Computed values

orthorhombic Au₂IrZn₈ (space group #71), 193Ir nuclear gamma resonance (NGR) spectrum
functional: r2SCAN
quadrupolar splitting for Ir: -1.07 mm/s
principal EFG component V_zz at the Ir site: -6.64 ×10²¹ V/m²
η_Q(Ir): 0.52

tetragonal scheelite BiVO4 (space group I41/a), V vacancy
functional: r²SCAN with HSE06 band edges
(+2/−1) thermodynamic transition level above the valence band edge: 1.27 eV
(+2/−1) thermodynamic transition level below the conduction band edge: 2.01 eV

Rb2NaNiF6 (space group I4/mmm)
functional: r²SCAN+U
electron effective mass m*: 5.10 m0

hexagonal Ga₃Hf₃IrRh₂ (space group #189), 193Ir nuclear gamma resonance (NGR) spectrum
functional: r2SCAN
quadrupolar splitting for Ir: 6.86 mm/s
principal EFG component V_zz at the Ir site: 44.5 ×10²¹ V/m²
η_Q(Ir): 0.00